Computed values

compound  symmetry  system  theory  remark  result
Ta2MoSi2C5  P3m1  neutral Ta-on-Mo antisite, 40-atom cell  DFT (r2SCAN)  -  density of states within about 0.4 eV of the Fermi level 0.392 states/eV per atom
Hf₂TiNbSi₈ (hafnium titanium niobium silicide)  Pm, monoclinic  neutral missing silicon atom (site 4 of 8), 24-atom cell  DFT (r2SCAN)  -  density of states within about 0.4 eV of the Fermi level 0.285 states/eV per atom
PdNb₂S₆ (palladium niobium sulfide)  C2/m, monoclinic  bromine-for-sulfur substitution (site 2 of 3), 1 in 18  rev-vdW-DF2  -  density of states within about 0.4 eV of the Fermi level 0.187 states/eV per atom
Hf₂Si (hafnium silicide)  I4/mcm, tetragonal  -  SG4  -  density of states within about 0.4 eV of the Fermi level 0.460 states/eV per atom
ErRuAuSn  I-4m2  -  DFT-PBEsol  -  density of states within about 0.4 eV of the Fermi level 1.727 states/eV per atom; spin polarisation near the Fermi level -63.55 %; largest spin moment on one atom 2.608 μB
Ti-Al-Ga compound Ti₈Al₅Ga  Immm, orthorhombic  -  hybrid DFT (HSE06)  -  density of states within about 0.4 eV of the Fermi level 0.429 states/eV per atom; energy of mixing from Ti4Al3 and Ti4Ga3 in the P6/mmm structure -4.666 meV/atom
Y-Cu-Zn compound Y₃Cu₇Zn₂  C2/m, monoclinic  neutral missing yttrium atom (16-fold site), 36-atom cell  DFT-PBEsol  -  density of states within about 0.4 eV of the Fermi level 0.559 states/eV per atom
Ru-Al-Pb compound Ru₂Al₁₁Pb  Imm2, orthorhombic  close pair  hybrid DFT (HSE06)  -  density of states within about 0.4 eV of the Fermi level 0.289 states/eV per atom
Nb₂TiSe₆ (niobium titanium selenide)  -  2D sheet  DFT-PBEsol  -  density of states within about 0.4 eV of the Fermi level 0.527 states/eV per atom
NbPdGe (niobium palladium germanide)  P6̄2m, hexagonal  neutral missing germanium atom (next to 6 Nb and 3 Pd), 27-atom cell  r2SCAN+SOC  -  density of states within about 0.4 eV of the Fermi level 0.657 states/eV per atom
ScMo2Al4  I4/mmm  neutral C interstitial, 28-atom cell  HSE12s  -  density of states within about 0.4 eV of the Fermi level 0.325 states/eV per atom
ZrTa₃C₄ (zirconium tantalum carbide)  Pmmm, orthorhombic  neutral missing tantalum atom (site 1 of 2), 32-atom cell  rev-vdW-DF2  doubtful  density of states within about 0.4 eV of the Fermi level 0.260 states/eV per atom
C₃GeSi₃Sn  Pm, monoclinic  bismuth-for-tin substitution, 1 in 4  r2SCAN+SOC  -  density of states within about 0.4 eV of the Fermi level 0.072 states/eV per atom
NpAs₂ (neptunium arsenide)  P4/nmm, tetragonal  neutral native arsenic interstitial, 24-atom cell  DFT (LDA)  -  density of states within about 0.4 eV of the Fermi level 1.966 states/eV per atom; spin polarisation near the Fermi level 76.63 %; net spin moment of the cell 24.15 μB; largest spin moment on one atom 3.100 μB
La₂Pd₅P₂ (lanthanum palladium phosphide)  P4/mmm, tetragonal  sulfur-for-phosphorus substitution, 1 in 8  r2SCAN+SOC  -  density of states within about 0.4 eV of the Fermi level 0.316 states/eV per atom
Ni3In  P63/mmc  Pb substituting for In, 1 in 6  hybrid DFT (HSE06)  -  density of states within about 0.4 eV of the Fermi level 0.330 states/eV per atom; spin polarisation near the Fermi level -26.30 %; largest spin moment on one atom 0.737 μB